Calculated properties

Formula  System  Functional  Remark  Result
hydroxylated m-HfO$_2$($\bar{1}$11) (2.3 terminal OH and 2.3 μ-OH per nm²)  band of the O-H stretch of hydrogen-bonded OH bonded to two Hf (the 2nd highest in wavenumber of 3 such; one mode per cell) at the reacting site after the step O-H* + TaCl5 → O-TaCl4* + HCl, in-plane cell area of 1.3 nm²  DFT-PBEsol  such values missed their lab check in r2SCAN+rVV10; the product may have lower forms  harmonic wavenumber 2829 cm-1
the aqueous cleavage of the Si-N bond of Si(CH2SiH3)(OH)2-NHSiH3 (a cluster model of SiCN) by HF with HCl  3 further explicit waters, etchant at 1 mol/L, its parts already together, associative path  r2SCAN-D4/SMD//B3LYP-D4  this method missed its lab check; the change with temperature is unreliable; ωB97M-V's Si-N barriers are far below those from measured etch rates  log10 of the Eyring rate per bond in s⁻¹ (80 °C, 1 mol/L of preassociated etchant) 7.5
adsorbed NbCl$_5$ on Si(111):H with every surface Si site bearing one H  molecular adsorption, coverage 0.87 nm⁻²  ωB97M-V//r2SCAN+rVV10  not checked against measurements  adsorption energy (negative if bound) -0.48 eV
P on the Si site near the interface of SiO$_2$ on Si$_3$N$_4$  z = 0.9 Å into a-SiO$_2$ (z = 0 at interface 2), bonding neighbors: 1 N, 3 O  hybrid DFT (HSE06)  one site in one model; a metastable level; this method missed its lab check; includes rebonding  vertical level above valence band of amorphous Si3N4 (charge 0 to -1) 4.23 eV; relaxation energy after the vertical transition (charge 0 to -1) 1.97 eV; mass-weighted displacement ΔQ between the charge states (0/-1) 6.0 amu^½ Å
cleavage of hydrogen from surface-bound NH$_2$, with NH and H both staying adsorbed, on Ni$_2$Al$_3$(10$\bar{1}$1) terminated by aluminum  -  harmonic transition-state theory on r2SCAN+rVV10//rev-vdW-DF2  the same calculation in rev-vdW-DF2 missed its lab check on barriers  log10 of the forward rate constant in s⁻¹ (200 °C) -2.2; log10 of the forward rate constant in s⁻¹ (300 °C) 0.5; log10 of the forward rate constant in s⁻¹ (400 °C) 2.5; log10 of the backward rate constant in s⁻¹ (300 °C, per site at unit coverages) -1.5
sapphire (Al$_2$O$_3$)  nearest-neighbor Hf$_\text{Al}$–Hf$_\text{Al}$ pair, charge 0, spin 1, about Ci symmetry, nucleus: O with 2 Al at 1.77 to 1.86 Å and 2 Hf at 2.07 to 2.11 Å, 2.07 Å from the atom with the most spin, mean of 2 alike  hybrid DFT (HSE06)  the ground state is unsure  isotropic ¹⁷O hyperfine coupling a 2.37 MHz; axial ¹⁷O hyperfine coupling b (A∥ = a + 2b) 2.23 MHz; net spin on the atom (in its Voronoi cell) 0.110 electrons; net s spin on the atom (in its PAW sphere) -0.001 electrons; net p spin on the atom (in its PAW sphere) 0.014 electrons
Al(iPr-amd)(C2H5)2 adsorbed on Al/Cu-terminated η2-CuAl(001) (axes b < c < a)  iPr-amd: N,N'-diisopropylacetamidinate  r2SCAN+rVV10//rev-vdW-DF2  the same calculation in rev-vdW-DF2 missed its lab check on binding energies; some starts fell apart, so it may be short-lived  harmonic free energy of adsorption at 10 Pa (200 °C) 0.49 eV; harmonic free energy of adsorption at 10 Pa (300 °C) 0.88 eV; harmonic free energy of adsorption at 10 Pa (400 °C) 1.25 eV
amorphous In-Zn-O with In:Zn = 5:1  In atom (bonded to 5 O; to 6 O without the defect; 2.29 Å from the defect) at an O vacancy (charge +2; the missing O was bonded to 1 In and 2 Zn; nearest metals Zn at 2.0 Å, Zn at 2.1 Å, In at 2.3 Å, Zn at 3.2 Å and In at 3.6 Å)  DFT (r2SCAN)  not checked against measurements; a learned potential made the glass; without the cell's charged background, about 0.2 eV higher per unit of positive charge; with the core hole its sign may differ  initial-state In 1s binding-energy shift (relative to its element's mean in the defect-free film) 0.12 eV; initial-state In 1s binding-energy shift (relative to the same atom without the defect) 0.21 eV